First-principles data

Compound & Symmetry & lab value & Functional & T$_{c}$ (aniso. Eliashberg) [K] \\
\hline
tetragonal GaInLa$_{6}$ & P4/mmm & - & anisotropic Eliashberg theory in PBEsol & 11.1 \\
cubic Be$_{2}$Cu & Fd$\bar{3}$m & - & anisotropic Eliashberg theory in PBEsol & 0.0 \\
trigonal SrBa$_{2}$Si$_{6}$ & P$\bar{3}$m1 & - & anisotropic Eliashberg theory in PBEsol & 0.2 \\
rhombohedral Ir$_{3}$CeCaLi & R3m & - & anisotropic Eliashberg theory in PBEsol & 1.9 \\
rhombohedral InHgRh$_{3}$S$_{2}$ & R$\bar{3}$m & - & anisotropic Eliashberg theory in PBEsol & 0.5 \\
Pd3Al2 & I4/mmm & - & anisotropic Eliashberg theory in PBEsol & 0.1 \\
CuAu5 & P4/mmm & - & anisotropic Eliashberg theory in PBEsol & 0.0 \\
LaPtP & I41md & - & anisotropic Eliashberg theory in PBEsol & 1.3 \\
orthorhombic BiTlPdBa & Cmcm & - & anisotropic Eliashberg theory in PBEsol & 1.5 \\
tetragonal Pt$_{2}$Si (diplatinum silicide) & I4/mmm & - & anisotropic Eliashberg theory in PBEsol & 0.3 \\
hexagonal HgPdBa & P6$_{3}$/mmc & - & anisotropic Eliashberg theory in PBEsol & 0.0 \\
alpha-BiLi & - & superconducting temperature 2.5 K & anisotropic Eliashberg theory in PBEsol & 1.2 \\
LuMgIn2 & Cmcm & - & anisotropic Eliashberg theory in PBEsol & 0.0 \\
NaSn & P4/mmm & - & anisotropic Eliashberg theory in PBEsol & 2.9 \\
Tc2Pd4N & P3m1 & - & anisotropic Eliashberg theory in PBEsol & 1.8 \\
orthorhombic Be$_{2}$Ti$_{2}$Ge & Cmmm & - & anisotropic Eliashberg theory in PBEsol & 0.0 \\